Compound & Space group & Method & Result \\
\hline
Ba3ZnPu2O9 & P-3m1 & DFT (r2SCAN) & basal-plane hole effective mass 7.9 m_0 \\
Al2AgPtLa & P4/nmm & DFT (r2SCAN) & avg. Bader vol. (La) 22.2 Å^3; avg. Bader vol. (Pt) 34.7 Å^3; avg. Bader vol. (Ag) 25.4 Å^3; avg. Bader vol. (Al) 9.9 Å^3 \\
Bi2SnIn6 & Amm2 & r2SCAN+rVV10 & avg. Bader vol. (In) 27.2 Å^3; avg. Bader vol. (Sn) 29.4 Å^3; avg. Bader vol. (Bi) 34.1 Å^3 \\
NiTi4C2 & Cmcm & DFT (r2SCAN) & single-crystal elastic constant C11 374 GPa; single-crystal elastic constant C12 140 GPa; single-crystal elastic constant C13 96.3 GPa; single-crystal elastic constant C22 329 GPa; single-crystal elastic constant C23 124 GPa; single-crystal elastic constant C33 338 GPa \\